Calculated properties

| Compound | Symmetry | Functional | Remark | ΔE<sub>f</sub> [eV/atom] | measured |
|---|---|---|---|---|---|
| orthorhombic Hf-Ti-Fe-Sn compound Hf<sub>2</sub>TiFe<sub>6</sub>Sn<sub>3</sub> | Immm | DFT-LDA | doubtful: it includes the strain energy of another functional's geometry | -0.39 | - |
| rhombohedral strontium tin sulfide SrSnS<sub>3</sub> | R-3c | DFT-LDA | doubtful: it includes the strain energy of another functional's geometry | -1.11 | - |
| TiRu3 | Pm-3m | DFT (PBEsol) | - | -0.19 | - |
| monoclinic Ca-Cu-Sn compound CaCu<sub>2</sub>Sn<sub>2</sub> | C2/m | AM05 | - | -0.29 | - |
| 3R-WSe<sub>2</sub> | - | optB88-vdW | - | -0.54 | WSe2 (P63/mmc): formation enthalpy -185.3 kJ/mol (298 K) |
| TaMoC2 | P-6 | WC | - | -0.01 | - |
| tetragonal Ta-Ag-Ga compound TaAg<sub>2</sub>Ga<sub>3</sub> | P4mm | optB88-vdW | - | 0.08 | - |
| MgSeO4 | I-4 | DFT-LDA | doubtful: it includes the strain energy of another functional's geometry | -1.64 | MgSeO4 (phase not stated): formation enthalpy -968.51 kJ/mol (298 K) |
| cubic Ba<sub>4</sub>Te<sub>3</sub>Se | Pm-3m | HSE06 hybrid DFT | - | -2.09 | - |
| TiHfGa6 | P4/mmm | HSE06 hybrid DFT | - | -0.36 | - |
| Hf2CS | R-3m | r2SCAN+SOC | - | -1.44 | - |
| tetragonal Sr-Ti-Ir compound SrTi<sub>2</sub>Ir<sub>3</sub> | P4/mmm | r2SCAN meta-GGA | - | -0.71 | - |
| monoclinic Pt-Ag-Cu compound PtAgCu<sub>2</sub> | P2/m | HSE06 hybrid DFT | doubtful: it includes the strain energy of another functional's geometry | -0.05 | - |
| tetragonal copper hafnium antimonide CuHf<sub>2</sub>Sb<sub>3</sub> | P-4m2 | PET-OMAD-S (machine-learned potential) | - | -0.40 | - |
| tetragonal strontium iridium hydride Sr<sub>2</sub>IrH<sub>5</sub> | I4mm | MACE-MPA-0 (machine-learned potential) | - | -0.64 | - |
| rhombohedral rubidium scandium telluride RbScTe<sub>2</sub> | R-3m | r2SCAN meta-GGA | - | -1.48 | - |